Calculated properties

We ran r2SCAN+rVV10 on CeEuTe4 in P4mm and found that its atomic volume is 30.9 Å^3/atom. When La2Pt3ZnGe4 in P-4m2, tetragonal is calculated with r2SCAN, the lightness (L*) is 73, the CIELAB red-green coordinate a* is -3, the color parameter b* is -1 and the CIELAB chroma C* is 3. We ran r2SCAN on NbIrZn2 in F-43m, cubic and found that its elastic stiffness constant C11 is 202 GPa, its elastic stiffness constant C12 is 194 GPa and its elastic stiffness constant C44 is 96.3 GPa. We ran r2SCAN on HfZrCo in Ima2 (remark: metallic, and in good metals electrons carry most of the heat) and found that its bulk/shear modulus ratio is 3.39, its P-wave velocity VP is 4.09 km/s, its transverse speed of sound is 1.88 km/s, its average acoustic velocity is 2.12 km/s, its T_Debye is 240 K and its theoretical minimum κL is 0.63 W/(m·K).